According to HSE06-D3(BJ)//r²SCAN+rVV10 with a ωB97M-V cluster correction, the reaction SbH3(g) → SbH2* + H* (dissociative adsorption) at the two atoms of the upper terrace's last dimer (bare Si and bare Si) on H-covered Si(001)-(2×1) with rebonded SB step edges, apart from the reacting sites (4.73 nm² cell) (remark: r2SCAN+rVV10 missed its lab check on barriers; a barrierless path may exist; a lower path may exist) has an activation barrier (from the adsorbed state) of 0.18 eV, a transition-state energy (relative to the separated reactants) of -0.18 eV, a reverse barrier of 2.58 eV and an overall barrier (largest rise from any state to a later one) of 0.18 eV.
According to RPBE//rev-vdW-DF2, CO dissociation (CO* → C* + O*) on Ru(0001) with atomic fluorine preadsorbed at 11.8 nm⁻² (1.02 nm² cell) (remark: not checked against measurements) has a reaction energy (each species adsorbed separately) of 2.40 eV.
According to r²SCAN+rVV10, the reaction Ge-Se + H2O → Ge-OH + H-Se of one molecule with one Ge-Se bond in GeSe₂ glass (at one 2.41 Å bond picked for a low transition state, with the attacked Ge bonded to 4 Se, and the leaving Se to 2 Ge at an angle of 108° to the bond, at the transition state) (remark: a learned potential made the glass; the highest of 2 saddles) has an imaginary wavenumber with the rest of the glass held still of 104 cm-1, a distance from the attacked Ge to the leaving Se of 3.20 Å, a distance from the attacked Ge to the molecule's O of 2.08 Å, a distance from the molecule's O to the transferred H of 1.00 Å and a distance from the leaving Se to the transferred H of 2.35 Å.
At the r²SCAN-D4//ωB97X-D3(BJ) level, the gas-phase dissociative ionization e⁻ + PtCp2 → PtCp⁺ + Cp + 2 e⁻ (remark: not checked against measurements; a ground state's spin is unsure) shows a thermochemical threshold energy at 0 K of 10.53 eV.
According to HSE, the oxygen vacancy (V_O) close to the interface of arsenic-terminated GaAs(001) with Al₂O₃ (4.7 Å into the amorphous Al2O3 from interface 1, the upper As-terminated (001) face of GaAs against Al2O3, at a site bonded to 2 Al) (remark: one site in one model; one charge is only metastable; a lower structure may be missing; this method missed its lab check; includes rebonding) has a mass-weighted displacement ΔQ between the charge states (+2/0) of 19.8 amu^½ Å.
At the r²SCAN+rVV10 level, the reaction C2H2(g) → C2H2* (addition to dangling bonds; one C atom bonds to each site) at the two atoms of one dimer (bare Ge and bare Ge) on otherwise chlorine-covered germanium (001)-(2×1) surface (2.56 nm² cell) shows a C-Ge distance at the transition state (a bond that the reaction forms, shorter of two) of 2.10 Å, a C-Ge distance at the transition state (a bond that the reaction forms, longer of two) of 2.98 Å and a lower bound on the transition state's imaginary frequency of 175 cm-1.
According to r²SCAN ΔSCF on r²SCAN+rVV10 geometries, an N atom (bonded to 2 C and Hf, and to Hf of the surface; one of 2 alike) of intact adsorbed Hf(NMe2)4 on HfO₂(001) (monoclinic, fluorinated, bridging F: 7.6 nm⁻²) (coverage 0.95 per nm²) (remark: not checked against measurements; one of several forms of this termination; the surface is metastable, as it has a lower form) has a core-level N 1s binding-energy shift (relative to N bonded to 2 C and Hf in gaseous Hf(NMe2)4) of 0.61 eV, an initial-state part of the N 1s shift (relative to N bonded to 2 C and Hf in gaseous Hf(NMe2)4) of 1.67 eV and a final-state (screening) part of the N 1s shift (relative to N bonded to 2 C and Hf in gaseous Hf(NMe2)4) of -1.06 eV.
At the r²SCAN ΔSCF on r²SCAN+rVV10 geometries level, a surface O atom (bonded to 2 Si, and to Hf of the adsorbate; 0.5 Å below the adsorbate-free surface's top heavy atom) beside intact adsorbed Hf(NEtMe)4 on non-crystalline SiO₂ carrying 4.1 fluorine atoms per nm² of surface (coverage 0.69 per nm²) (remark: its lab check passed, but had no case like this; one small patch, and a learned potential made the glass; the surface is metastable, as it has a lower form) shows a core-level O 1s binding energy (from the vacuum level of the adsorbate-free surface, calibrated to one measured line) of 538.09 eV, a core-level O 1s binding-energy shift (relative to the substrate's own line) of -0.72 eV, an initial-state part of the O 1s shift (relative to the substrate's own line) of -0.17 eV and a final-state (screening) part of the O 1s shift (relative to the substrate's own line) of -0.55 eV.
According to r²SCAN, an O atom (bonded to 1 In, 1 Ga and 2 Zn; 2.98 Å from the defect) at an O vacancy (charge 0; the missing O was bonded to 4 Zn; nearest metals Zn at 1.6 Å, Zn at 1.6 Å, Zn at 1.7 Å, Zn at 2.1 Å and Ga at 3.5 Å) in amorphous In-Ga-Zn oxide (In:Ga:Zn = 5:1:6) (remark: such values missed their lab check; a learned potential made the glass) has a quadrupole coupling C_Q of ¹⁷O of 2.14 MHz and a field-gradient asymmetry η of 0.66.
According to r²SCAN, an O atom (bonded to 1 In and 3 Zn; 3.03 Å from the defect) at an O vacancy with one H 3.6 Å away (charge -1; as H on metal; the missing O was bonded to 2 In and 2 Zn; the metals nearest to the vacant site are In at 1.8 Å, In at 2.1 Å, Zn at 2.3 Å, Zn at 2.4 Å and In at 3.5 Å) in amorphous In-Ga-Zn-O (In:Ga:Zn = 1:1:4) (remark: not checked against measurements; a learned potential made the glass; it may ionize in a larger cell; metals trap two of the electrons, and in HSE06 such forms are almost never as stable as charge +1; without the cell's charged background, about 0.2 eV higher per unit of positive charge; with the core hole its sign may differ) has an initial-state O 1s binding-energy shift (relative to its element's mean in the defect-free film) of -0.11 eV and an initial-state O 1s binding-energy shift (relative to the same atom without the defect) of 0.00 eV.
At the r²SCAN level, Hf on Zr's site in amorphous Ni50Zr50 (mean over sites) (remark: not checked against measurements; a learned potential made the glass; only 2 sites gave a value) shows a substitution energy (against bulk Hf and bulk Zr) of -0.06 eV.
At the HSE06 on r²SCAN geometries level, an H on metal at interstitial H (charge -1) in amorphous In-Ga-Zn-O (In:Ga:Zn = 10:1:1) (remark: such values missed their lab check, which had only other elements; a learned potential made the glass; some sites aren't minima in HSE06; some sites include a lasting rearrangement of the glass; most sites probably have a lower form) shows a size of the quadrupole coupling C_Q of ²H (mean over 28 sites) of 0.051 MHz, a size of the quadrupole coupling C_Q of ²H (lowest of 28 sites) of 0.022 MHz, a size of the quadrupole coupling C_Q of ²H (highest of 28 sites) of 0.098 MHz, a scatter (1σ) of the size of the quadrupole coupling C_Q of ²H (over 28 sites) of 0.018 MHz, a size of the quadrupole coupling C_Q of ²H (mean over the 5 sites where it's bonded to 1 In) of 0.052 MHz and a size of the quadrupole coupling C_Q of ²H (mean over the 16 sites where it's bonded to 2 In) of 0.052 MHz.
At the rev-vdW-DF2 level, SiI₃OCH(CH₂N(CH₃)₂)(CH₃)/NiSi(010) (Ni/Si-terminated, b < a < c) (remark: this method missed its lab check; the surface itself rearranges) shows an adsorption energy (negative if bound) of -1.81 eV and a formation energy (against CH4(g), NH3(g), H2O(g), SiH4(g), HI(g) and H2(g)) of -0.17 eV.
According to PBEsol on HSE06 geometries, a defect pair of an indium-site vacancy and tungsten on the indium site (V_In–W_In) in ZnGaInO₄ (space group P2/m) (Ga and Zn ordered in rows, charge -1, spin 1/2, on the In site with 6 O at a mean 2.19 Å and the In site with 6 O at a mean 2.19 Å, about C1 symmetry, nucleus: W with 6 O at 1.81 to 2.16 Å, part of the defect and with the most spin) (remark: sensitive to the k-mesh) has a net spin on the atom (in its Voronoi cell) of 0.643 electrons.
At the BEEF-vdW + harmonic transition-state theory on rescaled rev-vdW-DF2 geometries and vibrations level, inward migration of atomic hydrogen at the (100) surface of molybdenum (the most weakly bound atom of an adsorbed layer of 10.1 H atoms/nm² (8 per cell), with the others left on the surface, from its most stable site on the surface to that up to 2.15 Å deep, no tunneling) (remark: not checked against measurements; the saddle leads to a state with another adatom moved) shows a log10 of the rate constant in s⁻¹ (200 °C) of 2.7, a log10 of the rate constant in s⁻¹ (300 °C) of 4.5 and a log10 of the rate constant in s⁻¹ (400 °C) of 5.8.
According to r²SCAN+rVV10 on rev-vdW-DF2 geometries, an ordered monolayer of the amine C10H6F17N (R-NH2 → RNH2*, R = 1H,1H,2H,2H-perfluorodecyl) on bare Ni(111) (3.21 molecules per nm², 1 per cell) (remark: not checked against measurements; uncertain by about 0.2 μB) has a change in the ferromagnetic slab's spin moment on coating of -0.3 μB per molecule.